| formula | system | functional | remark | energy of the activated complex relative to the reactant in the gas phase [eV] |
|---|---|---|---|---|
| the reaction Ir(MeCp)(chd)* → Ir(cyclo[C(CH2)CHCHCHCH])(chd)* + H* on Ir(111) precovered with 3.7 NH per nm² | 1.61 nm² cell, chd: 1,3-cyclohexadiene | rev-vdW-DF2 | this method missed its lab check on clean surfaces' barriers; the search may have missed a lower arrangement of the layer; any barrier to entering the layer is left out | 0.17 |